Simulation summary

We ran r2SCAN meta-GGA on Hf3 O8 Zr1 in P-42m ((001) in-plane biaxial strain of -1.5%) and found that its mean electron mass is 1.01 m_e.

When Li2 Nb1 O6 Ta1 in Pmm2 is calculated with DFT (PBE) (remark: doubtful), the mean electron mass is 0.51 m_e.

When Al1 In5 P6 in P-4m2 (under an applied pressure of 1.5 GPa) is calculated with DFT (PBEsol), the mean electron mass is 0.09 m_e.

When Ba1 Cd2 P2 in P-3m1 is calculated with GLLB-SC, the mean electron mass is 0.16 m_e.

When Al1 Cl6 Cs2 Na1 in Fm-3m ((001) in-plane biaxial strain of -1%) is calculated with DFT (PBEsol), the mean electron mass is 0.43 m_e.

When Pb2TiSnO6 in P4/mmm is calculated with PBE+U (remark: doubtful), the mean electron mass is 0.79 m_e.

We ran DFT (PBE) on P4 Sr3 in Fdd2 and found that its mean electron mass is 0.67 m_e.

We ran PW91 on barium titanium sulfide in P3m1 and found that its mean electron mass is 0.85 m_e.

When GaInO3 in R3c (+3% biaxial strain in the (0001) plane) is calculated with DFT (PBE), the mean electron mass is 0.14 m_e.

We ran PBE+D3 on Bi1 Br6 Cs2 Li1 in Fm-3m (uniaxial [111] strain of +1%) (remark: doubtful) and found that its mean electron mass is 0.49 m_e.

When Al1 Ga1 P2 in P-4m2 is calculated with DFT (PBEsol) (remark: doubtful), the mean electron mass is 0.42 m_e.

When Ge1 N8 Si4 Zr1 in I-4 is calculated with r2SCAN meta-GGA, the mean electron mass is 0.49 m_e.